Calculated properties

DFT (PBEsol) gives GaNiZr4N2 (space group #187) a D(E) averaged from about 0.2 eV below to about 0.2 eV above E_F of 0.682 states/eV per atom.
DFT (PBEsol) predicts that Zn2BaSi2O7 (space group #63) (+1.5% shear strain between [100] and [001]) has a strong-absorption onset (α = 10 μm⁻¹) of 5.136 eV, a reflectivity at 589 nm of 8.350 %, a RI at 589 nm of 1.813, a 589 nm extinction coefficient of 0.000, a RI at 193 nm of 2.082 and a 193 nm extinction coefficient of 0.334.